DFT results

According to r²SCAN+SOC, the neutral Cu vacancy (V_Cu) in AuCu2Zn (No. 123) (32-atom host supercell, chemical potentials taken from the elemental phases) has an E_form of 0.59 eV.

According to r2SCAN, a thin film exposing the (11-20) face of WMoGe2 (ca. 10 Å thick) has an E_vac − E_F of 4.46 eV.

According to MACE-MPA-0 (machine-learned potential), MnNi3Se4 (No. 215) has a compression modulus of 44 GPa.

At the HSE06 level, tetragonal CsAgCl2(001) surface (9.7 Å thick film) shows a computed energy band gap of 3.79 eV. In experiments on CsAgCl2 (Cmcm), the optical gap is 4.38 eV (powder, indirect, microcrystals grown with NaCl additive (Na/Ag = 0.5), Tauc plot).

According to HSE06, the neutral Ir vacancy (V_Ir) (next to 12 Ir) in Ir3Ni (No. 123) (Ir-rich limit, 32-atom supercell) (remark: doubtful: it includes the strain energy of another functional's geometry) has an E_form of 2.59 eV.

At the HSE06 level, neutral Tl on the I site (Tl_I) in a sheet of AcTlI (24-atom simulation cell) shows an electron affinity (EA) of 3.54 eV.

At the r2SCAN level, Ca2Cu2CoO2S2 (No. 139) (remark: doubtful) shows a magnetic moment per atom of 0.19 μB per atom.

According to r²SCAN+SOC, the neutral W vacancy (V_W) in W2Mo13 (No. 2) (Mo-rich limit, 30-atom supercell) (remark: doubtful: it includes the strain energy of another functional's geometry) has an E_form of 3.21 eV.

At the r2SCAN level, MgRh3In2(010) surface (No. 65) (6.7 Å thick film) shows an average distance from each atom to its closest neighbor of 2.695 Å, a film thickness (nucleus to nucleus) of 4.839 Å and a minimum atomic pair distance r_min of 2.639 Å.

According to LDA, Sc3CoIn2 (No. 123) has a density of states within about 0.4 eV of the Fermi energy of 0.718 states/eV per atom, a spin polarization near E_F of -3.01 % and a maximum site-projected spin moment of 0.702 μB.

At the EAM (force field) level, AgCu5(010) surface (No. 65) (16.4 Å thick film) shows a γ_surf of 1.48 J/m^2.

According to SG4, Sc3Ir2Zn (P4/mmm) (remark: doubtful: it includes the strain energy of another functional's geometry) has a heat of formation of -0.79 eV/atom.

According to HSE06, a Ni dopant on a Co site (Ni_Co) in Sc3Co2Pd (No. 123) (substituted fraction x = 1/8) has a density of states within about 0.4 eV of the Fermi energy of 0.332 states/eV per atom, a spin polarization near E_F of 42.24 %, a total magnetic moment per cell of 4.013 μB and a maximum site-projected spin moment of 1.614 μB.

At the rVV10 level, Ge3Bi2Te6 (No. 1) shows an a of 4.343 Å, a cell length b of 4.344 Å and a unit cell dimension c of 21.95 Å.

According to HSE06, an Au dopant on a Ru site (Au_Ru) in RuN2 (No. 58) (substituted fraction x = 1/8) has a substitutional energy of 2.62 eV.

At the r2SCAN level, neutral Zn on the Mg site (Zn_Mg) (site 2 of 2) in Mg2Zn4S5Se (No. 8) (36-atom simulation cell) shows a computed widest DOS gap near the Fermi level E_F of 2.657 eV and a computed energy separation between the highest filled and lowest empty states of 2.657 eV.